GaMgN₃Si [Cc] was studied in DFT-r2SCAN, where its static εr equals 8.9.
Rb4FeCrO8 [Pmn21] was studied in r2SCAN, calibrated, where its δIS(⁵⁷Fe) equals -1.02 mm/s.
MnCo2Ni [Fm-3m] was studied in G₀W₀@PBEsol, where its electron lifetime at 2 eV (G0W0 on PBEsol) equals 3.0 fs, its electron IMFP at 2 eV from PBEsol-based G0W0 equals 0.8 nm, its electron IMFP at 5 eV from PBEsol-based G0W0 equals 1.1 nm, its τh at 2 eV (G₀W₀, PBEsol starting point) equals 1.9 fs, its hole λ_inel (2 eV, G₀W₀ on PBEsol) equals 0.4 nm and its ratio of majority-spin to minority-spin electron inelastic mean free paths at 2 eV (G0W0 on PBEsol) equals 23.3.
Within r2SCAN+rVV10, the barium lanthanum antimonide Ba₃LaSb₃ [R3c] is found to have a heat of formation of -1.40 eV/atom.
the manganese antimonide Mn₃Sb [I4/mmm] was studied in DFT-r2SCAN, where its atomic volume equals 16.1 Å³ per atom.
Within r2SCAN+rVV10, As₄O₁₂Si₃ [P1] is found to have a theoretical density of 3.51 g/cm³ and an energy of cohesion of 5.27 eV/atom.
Within DFT-r2SCAN, Zr3S4 [Cmmm] is found to have a theoretical density of 4.84 g/cm³, a decomposition energy ΔEd (compound minus competing phases) of 54 meV per atom, an energy of cohesion of 5.94 eV/atom and a total density of states (TDOS) at EF of 0.48 per eV per atom.
Dy₂EuN₆Ta₂W [Cmcm] was studied in DFT-r2SCAN (remark: 4f moments left out; the magnetic order is undecided), where its magnetization M equals 0.58 Bohr magnetons per atom.